Calculations on a surface Cu atom (bonded to 9 Cu, and to Cl of the adsorbate; level with the adsorbate-free surface's top heavy atom; one of 3 alike) beside the adsorbed product of the step SiH2Cl2 → SiH2Cl* + Cl* on pristine Cu(111) (1.14 nm⁻² coverage) with RPBE ΔSCF on r2SCAN+rVV10 geometries (remark: its lab check passed, but had no case like this; the product may have lower forms) yield a Cu 2p3/2 core-level binding energy (CLBE, Fermi-level reference, aligned to one measured peak) of 932.59 eV and a XPS chemical shift of Cu 2p3/2 from the substrate component of -0.22 eV.